Computed values

monoclinic hafnia, substitutional Sr impurity at the Hf site, spin magnetic moments of 2 and 1 μB in charge states +2 and +1, respectively, metastable in charge state +2 | HISS (remark: such values missed their lab check) | effective phonon frequency ħΩ for charge state +2 in the +2/+1 configuration coordinate diagram 26 meV | Franck–Condon relaxation energy in charge state +1 after a vertical transition from charge state +2 1.51 eV | electron–phonon coupling strength (Huang–Rhys factor) in charge state +1, from the geometry of charge state +2 47 | effective phonon frequency ħΩ for charge state +1 in the +2/+1 configuration coordinate diagram 28 meV | PL FWHM (0 K, electron capture, initial charge +2) 0.56 eV